First-principles data

## InGaZnO4 in a low-density amorphous state at 4.75 g/cm³, Zn atom (bonded to 4 O; 3.42 Å from the defect) at interstitial H (charge +1; as a hydroxyl; nearest metals Zn at 2.5 Å, Ga at 2.6 Å, Zn at 2.6 Å, In at 2.6 Å and In at 2.8 Å)
HSE06 on r2SCAN geometries results
remark: such values missed their lab check; a learned potential made the glass
⁶⁷Zn quadrupolar coupling constant C_Q: 28.0 MHz